Calculated properties

With PBEsol, we obtain for ordered In0.5Al0.5Sb in R3m (+1.5% biaxial strain parallel to (0001)) a lattice constant a of 4.551 Å, a lattice constant c of 21.78 Å, a density of 4.913 g/cm³, a mean distance to the nearest neighbour of 2.720 Å, a shortest distance from In to its first shell of neighbours of 2.805 Å and a longest distance from In to its first shell of neighbours of 2.826 Å.